Calculated properties

According to r²SCAN, grain boundary diffusion of Ta along the Σ5 (210)[001] symmetric tilt grain boundary in fcc Ir (remark: this method missed its lab check) has an activation energy for diffusion along [001] (including any defect formation energy) of 3.03 eV, an activation energy for diffusion along [1-20] (including any defect formation energy) of 3.08 eV, an activation energy difference relative to bulk diffusion, along the easiest direction of -1.34 eV and a minimum Q$_{gb}$ plus segregation energy, relative to lattice diffusion of -1.52 eV.
According to RPBE, N diffusion along the Σ13 (510)[001] STGB in bcc Mo (remark: the same calculation in r2SCAN missed its lab check) has an activation energy for diffusion along [001] (including any defect formation energy) of 0.69 eV, an activation energy for diffusion along [1-50] (including any defect formation energy) of 2.15 eV, an activation energy difference relative to bulk diffusion, along the easiest direction of 0.01 eV and a minimum Q$_{gb}$ plus segregation energy, relative to lattice diffusion of -1.79 eV.
At the RPBE level, B migration along a Σ3 [1-10](112) symmetric tilt boundary of bcc-W (remark: the same calculation in r2SCAN missed its lab check) shows an activation energy for diffusion along [1-10] (including any defect formation energy) of 2.33 eV, an activation energy for diffusion along [11-1] (including any defect formation energy) of 2.67 eV, an activation energy difference relative to bulk diffusion, along the easiest direction of 0.77 eV and a minimum Q$_{gb}$ plus segregation energy, relative to lattice diffusion of -0.78 eV.
At the PBEsol level, O diffusion along the coincidence interface of Rh(111) with Si-terminated 3C-SiC(111) (4:3 lattice match, 30° rotation, strains of 0.7% and 0.7% in SiC) (remark: the same calculation in r2SCAN missed its lab check; an idealized interface) shows an activation energy for diffusion along [-101] (including any defect formation energy) of 1.48 eV, an activation energy for diffusion along [1-21] (including any defect formation energy) of 1.48 eV, an activation energy difference relative to bulk diffusion, along the easiest direction of 0.00 eV and a minimum Q$_{gb}$ plus segregation energy, relative to lattice diffusion of -1.74 eV.
At the r²SCAN level, F diffusion along the coincidence interface of Rh(111) with TiN(001) (16:11 lattice match, 4.3° rotation, strains of 2.4% and -0.8% in TiN) (remark: this method missed its lab check; an idealized interface) shows an activation energy for diffusion along [-101] (including any defect formation energy) of 2.26 eV, an activation energy for diffusion along [1-21] (including any defect formation energy) of 2.26 eV, an activation energy difference relative to bulk diffusion, along the easiest direction of -0.20 eV and a minimum Q$_{gb}$ plus segregation energy, relative to lattice diffusion of -2.72 eV.
According to RPBE, diffusion of Mn along the (11-22)[1-100] symmetric tilt GB in hcp Ru (remark: the same calculation in r2SCAN missed its lab check) has an activation energy for diffusion along [1-100] (including any defect formation energy) of 3.84 eV, an activation energy for diffusion along [11-2-3] (including any defect formation energy) of 3.21 eV, an activation energy difference relative to bulk diffusion, along the easiest direction of -1.42 eV and a minimum Q$_{gb}$ plus segregation energy, relative to lattice diffusion of -1.50 eV.
At the r²SCAN level, N diffusion along the coincidence interface of Cu(111) with Ta-terminated trigonal Ta2N(0001) (13:9 lattice match, 13.9° rotation, strains of -1.2% and -1.2% in Ta$_{2}$N) (remark: this method missed its lab check; an idealized interface; some host atoms leave their sites in the lowest form; may depend on the cell's width) shows an activation energy for diffusion along [-101] (including any defect formation energy) of 1.26 eV, an activation energy for diffusion along [1-21] (including any defect formation energy) of 1.26 eV, an activation energy difference relative to bulk diffusion, along the easiest direction of 0.18 eV and a minimum Q$_{gb}$ plus segregation energy, relative to lattice diffusion of -2.45 eV.
At the RPBE level, O grain boundary diffusion along the Σ9 (221)[1-10] symmetric tilt boundary in fcc Cu (remark: the same calculation in r2SCAN missed its lab check) shows an activation energy for diffusion along [1-10] (including any defect formation energy) of 0.09 eV, an activation energy for diffusion along [11-4] (including any defect formation energy) of 0.81 eV, an activation energy difference relative to bulk diffusion, along the easiest direction of -0.38 eV and a minimum Q$_{gb}$ plus segregation energy, relative to lattice diffusion of -1.13 eV.
At the r²SCAN level, ruthenium diffusion along the Σ=5 (001) twist boundary of face-centred cubic Rh (remark: this method missed its lab check; may depend on the cell's width) shows an activation energy for diffusion along [310] (including any defect formation energy) of 2.27 eV.
According to HSE06, Si self-diffusion along the Σ5 (210)[001] symmetric tilt grain boundary in diamond-cubic Si (in the 0 charge state) (remark: not checked against measurements) has an activation energy for diffusion along [001] (including any defect formation energy) of 3.62 eV and an activation energy for diffusion along [1-20] (including any defect formation energy) of 3.63 eV.
According to r²SCAN, C diffusion along the coincidence interface of Ru(0001) with N-terminated wurtzite AlN(000-1) (4:3 lattice match, 30° rotation, strains of 0.5% and 0.5% in AlN) (remark: this method missed its lab check; an idealized interface) has an activation energy for diffusion along [2-1-10] (including any defect formation energy) of 1.55 eV, an activation energy for diffusion along [01-10] (including any defect formation energy) of 1.55 eV, an activation energy difference relative to bulk diffusion, along the easiest direction of 0.09 eV and a minimum Q$_{gb}$ plus segregation energy, relative to lattice diffusion of -0.63 eV.
According to PBEsol, Si diffusion along the Σ3 (111)[1-10] symmetric tilt grain boundary in fcc Al (remark: the same calculation in r2SCAN missed its lab check) has an activation energy for diffusion along [1-10] (including any defect formation energy) of 1.19 eV, an activation energy for diffusion along [11-2] (including any defect formation energy) of 1.19 eV, an activation energy difference relative to bulk diffusion, along the easiest direction of -0.09 eV and a minimum Q$_{gb}$ plus segregation energy, relative to lattice diffusion of -0.11 eV.
At the r²SCAN level, F diffusion along the coincidence interface of W(001) with TiN(001) (matched at 8:9 surface cells, rotated by 45°, TiN strained by -0.2% and -0.2%) (remark: this method missed its lab check; an idealized interface) shows an activation energy for diffusion along [010] (including any defect formation energy) of 2.21 eV, an activation energy for diffusion along [-100] (including any defect formation energy) of 2.21 eV, an activation energy difference relative to bulk diffusion, along the easiest direction of 1.26 eV and a minimum Q$_{gb}$ plus segregation energy, relative to lattice diffusion of -3.92 eV.
At the r²SCAN level, Mo diffusion along the coincidence interface of Ir(111) with O-terminated α-quartz SiO$_{2}$(0001) (13:4 lattice match, 13.9° rotation, strains of -0.4% and -0.4% in SiO$_{2}$) (remark: this method missed its lab check; an idealized interface; metastable, as the host can rebuild around the defect) shows an activation energy for diffusion along [-101] (including any defect formation energy) of 2.41 eV, an activation energy for diffusion along [1-21] (including any defect formation energy) of 2.41 eV, an activation energy difference relative to bulk diffusion, along the easiest direction of -2.22 eV and a minimum Q$_{gb}$ plus segregation energy, relative to lattice diffusion of -3.45 eV.
According to r²SCAN, Al diffusion along the coincidence interface of Ru(0001) with O-terminated α-quartz SiO2(0001) (matched at 13:4 surface cells, rotated by 13.9°, SiO2 strained by -0.9% and -0.9%) (remark: this method missed its lab check; an idealized interface; may depend on the cell's width) has an activation energy for diffusion along [2-1-10] (including any defect formation energy) of 2.11 eV, an activation energy for diffusion along [01-10] (including any defect formation energy) of 2.11 eV, an activation energy difference relative to bulk diffusion, along the easiest direction of -2.64 eV and a minimum Q$_{gb}$ plus segregation energy, relative to lattice diffusion of -5.82 eV.
According to RPBE, N diffusion along the coincidence interface of Cu(111) with O-terminated α-quartz SiO2(0001) (matched at 4:1 surface cells, rotated by 0°, SiO2 strained by 2.8% and 2.8%) (remark: the same calculation in r2SCAN missed its lab check; an idealized interface; some host atoms leave their sites in the lowest form) has an activation energy for diffusion along [-101] (including any defect formation energy) of 0.50 eV, an activation energy for diffusion along [1-21] (including any defect formation energy) of 0.50 eV, an activation energy difference relative to bulk diffusion, along the easiest direction of -0.36 eV and a minimum Q$_{gb}$ plus segregation energy, relative to lattice diffusion of -0.70 eV.